formula, symmetry, system, method, remark, substitution energy [eV]
copper(I) tetracyanoborate, "P-43m, cubic", "Cl_C, 1 in 16", SCAN+rVV10, doubtful: it includes the strain energy of another functional's geometry, 2.43
B2 nickel monoaluminide, -, "Ag_Al, 1 in 16", MACE-MPA-0 (machine-learned potential), -, 1.60
Br3KTl2, "C2/m, monoclinic", "Cl_Br (site 2 of 2), 1 in 15", LDA, doubtful: it includes the strain energy of another functional's geometry, -0.17
B6Co21Mn2, "Fm-3m, cubic", "C_B, 1 in 6", HSE06, doubtful: it includes the strain energy of another functional's geometry, 1.00
In3Pt2, "P-3m1, trigonal", "As_Pt, 1 in 12", HSE06, doubtful: it includes the strain energy of another functional's geometry, 2.49
AgSn2, I4/mmm, "Ga substituting for Sn, 1 in 18", r²SCAN, -, 0.05
NZn3Zr3, "Fd-3m, cubic", "Au_Zn (12-fold site), 1 in 12", r2SCAN+D3(BJ)-ATM, -, -0.47
YRh7, Fm-3m, "Pd substituting for Rh (next to 12 Rh), 1 in 28", r²SCAN, -, 0.29
As3PSn2Zn2, "C2, monoclinic", "S_P, 1 in 4", PET-MAD-S 1.6+D3(BJ) (machine-learned potential), -, -0.40
AlPt6Sc, "P4/mmm, tetragonal", "Ag_Pt (next to 4 Al and 8 Pt), 1 in 24", HSE06, -, 0.83
BaCaCu2Si2, "P-3m1, trigonal", "Bi_Si, 1 in 8", MS-B86bl, doubtful: it includes the strain energy of another functional's geometry, -0.61
S2Se6TaW3, "Pm, monoclinic", "Sb_Se (site 5 of 6), 1 in 12", rVV10, -, 1.95
Sc4InS2, P21/m, "Se substituting for S, 1 in 8", r²SCAN, -, 0.84
Ag7Al, "Fm-3m, cubic", "Tl_Al, 1 in 4", MACE-MPA-0 (machine-learned potential), -, 0.40
In3Ga2N5, I-4m2, "P substituting for N (next to 4 Ga), 1 in 25", r2SCAN+rVV10, -, 1.25
lithium bromide, "P42/mnm, tetragonal", "S_Br, 1 in 16", HSE06, doubtful: it includes the strain energy of another functional's geometry, 2.82
IrGa2, P-62m, "In substituting for Ga (12-fold site), 1 in 18", r2SCAN+SOC, -, 0.89
HfSTe, "P21/m, monoclinic", "N_S, 1 in 8", r2SCAN+D3(BJ)-ATM, -, 0.74
L12 Rh3Ti, -, "Ca_Rh, 1 in 24", PET-MAD-S 1.6 (machine-learned potential), -, 2.01
Mo2Se3Te, Pm, "W substituting for Mo (next to 2 Mo, 5 Se and 1 Te), 1 in 8", optB86b-vdW, doubtful: it includes the strain energy of another functional's geometry, 0.36
beta-trilithium phosphate, -, "Br_O (site 3 of 3), 1 in 16", LDA, doubtful: it includes the strain energy of another functional's geometry, 6.33
GeIn2Na2Se6, "Cc, monoclinic", "Al_Ge, 1 in 4", HSE06, doubtful: it includes the strain energy of another functional's geometry, -0.34
NRhTi2, "R-3m, rhombohedral", "P_N, 1 in 7", HSE06, -, 3.29
Al3CuNi3Pt, "P4mm, tetragonal", "Rh_Pt, 1 in 4", r²SCAN, -, 0.10
In4Pt3, "R-3m, rhombohedral", "Ga_In (7-fold site), 1 in 16", PET-OMAD-S (machine-learned potential), -, -0.22
Ba3O7Sn2, "I4/mmm, tetragonal", "vanadium atom occupying a Sn lattice site, 1 in 4", r2SCAN-L, doubtful: it includes the strain energy of another functional's geometry, -2.29
LiNbO3-type lithium tantalate, -, "Cd_Li, 1 in 8", r²SCAN, doubtful, 4.17
Fe11Si5, "Pm-3m, cubic", "Ni_Fe (next to 3 Fe and 5 Si), 1 in 22", PBEsol, -, 0.02
Ag3Sn, "I4/mmm, tetragonal", "Cd_Ag (site 1 of 2), 1 in 24", AM05, doubtful: it includes the strain energy of another functional's geometry, 0.22
zirconium monotelluride, "P-6m2, hexagonal", "Ca_Zr, 1 in 18", r²SCAN, -, -0.09
Co3NiAs3S5, R3, "Cu substituting for Co, 1 in 6", SevenNet-0 (machine-learned potential), -, 1.16
Al3B2Fe4, "P4/mmm, tetragonal", "Pt_Fe (14-fold site), 1 in 16", r²SCAN, -, -0.57